DFT results

- TiO₂(B), (001) slab, 19.0 Å slab: DFT (PBEsol) (remark: doubtful: it includes the strain energy of another functional's geometry) surface energy per unit area 0.62 J/m² [measured: TiO2 (rutile, P42/mnm): mean surface energy = 2.2 J/m² (calorimetry)]
- ordered Al₀.₇₅Ga₀.₂₅P (P-43m, no. 215): MACE-MPA-0+D3(BJ) (machine-learned potential) cell volume per atom 20.2 Å³ per atom